Simulation summary

At the DFT-HSE06 level, S incorporated on the O sublattice in α-Ga₂O₃ in R-3c (neutral) shows a d(S–Ga) for the 2 closest Ga atoms of 2.16 angstrom, a spring constant along the S–Ga axis for each of the 2 nearest Ga atoms of 12.3 eV/Å², a d(S–Ga) for the 3rd–4th nearest Ga atoms of 2.26 angstrom and a spring constant for stretching between sulfur and the 3rd to 4th closest gallium atoms of 8.0 eV/Å².
According to HISS, H in an interstitial position in hexagonal BN (net spin 1 μB at charge 0 and 0 μB at charge -1) (remark: one charge is never the lowest (negative U); such values missed their lab check) has an emission FWHM at 0 K for electron capture in charge state 0 of 0.76 eV and a free-to-bound emission linewidth at 0 K (hole capture in charge state -1) of 0.57 eV.
At the r2SCAN+rVV10 level, the band of the skeletal bend at N bonded to two C and Ge (mixed with the Ge-N stretch of N bonded to two C and Ge; motion of the slab's own bonds; one mode per cell) at the reacting site after the step SiMe3(NMe2) → SiMe3* + NMe2* on clean p(2×2)-reconstructed Ge(100) surface with asymmetric dimers (1.3 nm² cell) (remark: not checked against measurements; the product may have lower forms) shows an IR intensity per cell from the dynamic dipole normal to the surface of 2.0 km/mol.
According to r2SCAN on r2SCAN+rVV10 geometries, 2H-WS2 (P63/mmc) with V on 3.12% of the W sites (5.7×10²⁰ cm⁻³) (bulk layered crystal, periodic array of neutral dopants, at the undoped r2SCAN+rVV10 lattice) (remark: the same calculation in HSE06 missed its lab check) has a spin-orbit correction to the optical mass of the rigid-band host at equal hole concentration of 1 %.
At the HSE06 on r2SCAN geometries level, a Ga atom (bonded to 4 O; 2.33 Å from the defect) at an O vacancy holding two H (charge +2; as one H on metal and a hydroxyl; the missing O was bonded to 2 Ga and 1 Zn; nearest metals Ga at 1.9 Å, Ga at 2.2 Å, Zn at 2.6 Å, Ga at 3.0 Å and Ga at 3.6 Å) in In-Ga-Zn oxide (amorphous, 1:4:1 metal atomic ratio) (remark: such values missed their lab check; a learned potential made the glass; the sign means little, as η is near 1) shows a NQCC C_Q for Ga-71 of 21.8 MHz.
According to LAK on r2SCAN geometries, an In atom (bonded to 5 O; to 6 O without the defect; 3.04 Å from the defect) at interstitial H (charge +1; as a hydroxyl; nearest metals Zn at 2.4 Å, In at 2.6 Å, In at 2.7 Å, In at 2.8 Å and Zn at 2.8 Å) in amorphous In-Zn-O with In:Zn = 5:1 (remark: such values missed their lab check, which had only other elements; a learned potential made the glass) has a QCC C_Q for In-115 of 247 MHz.
According to DFT-PBEsol, BeSe in F-43m (in tension along [100], other stresses relaxed) (remark: the same calculation in r2SCAN missed its lab check; in r2SCAN an instability sets in before the peak) has a tensile σ_ideal (first true-stress peak) of 35.3 GPa.
At the DFT-r2SCAN level, Al₃Ta in I4/mmm (D022 structure, in compression along [110], other stresses relaxed) shows an interatomic distance of the Al-Al neighbours stretched most by the load at 0% strain in compression of 2.710 angstrom, an interatomic distance of the Al-Al neighbours stretched most by the load at 0.8% strain in compression of 2.712 angstrom, an interatomic distance of the Al-Al neighbours stretched most by the load at 2% strain in compression of 2.715 angstrom, an interatomic distance of the Al-Al neighbours stretched most by the load at 4% strain in compression of 2.720 angstrom, an interatomic distance of the Al-Al neighbours stretched most by the load at 6% strain in compression of 2.724 angstrom and an interatomic distance of the Al-Al neighbours stretched most by the load at 8% strain in compression of 2.730 angstrom.
At the r2SCAN on r2SCAN+rVV10 geometries level, the adsorbed product of the step O-H* + SiH(NMe2)3 → O-SiH(NMe2)2* + HNMe2 on chlorinated α-Al2O3(0001), with 5.1 terminal Cl and 5.1 bridging OH per nm² (coverage 0.73 per nm²) (remark: the product may have lower forms) shows a vacuum level with the adsorbate relative to that of the adsorbate-free surface of -1.21 eV.
According to PBE0-D3(BJ)//ωB97X-D3(BJ), the gas-phase ligand-exchange reaction NiCl₂ + Al(C₂H₅)₃ → Ni(C₂H₅)Cl + Al(C₂H₅)₂Cl (remark: not checked against measurements) has a H(TS) − ΣH(isolated starting reactants) at 298 K for step 2 of 2 on the singlet path of -93.7 kJ mol⁻¹.
At the HISS level, a •As≡Ga3 dangling bond with an added F, near the interface of HfO₂ on GaAs(110) (0.9 Å into the GaAs from interface 1, the upper (110) face of GaAs against HfO2) (remark: one site in one model; the site was built around H, so may be tight; a lower structure may be missing; the passivant doesn't stay bonded at the defect; the defect moves or rebonds away from this site; not checked against measurements) shows a defect passivation energy with a reservoir of F₂ molecules and a mid-gap Fermi level in GaAs (negative for an exothermic reaction) of -4.16 eV and a reaction energy of passivation by HF with 1/2 H₂ released (negative if exothermic), E_F at mid-gap of GaAs of -1.12 eV.
According to ωB97M-V/C-PCM//B3LYP-D4, the oxidation of the Si-Si bond in the silicon cluster model Si(SiH₃)(OH)₂-SiH₃ by Br₂ in aqueous solution (3 further explicit waters, etchant at 1 mol/L, one-step oxidation) (remark: this method missed its lab check; the change with temperature is unreliable) has a log₁₀(k_TST/s⁻¹) per bond (80 °C, [etchant] = 1 M) of 0.8.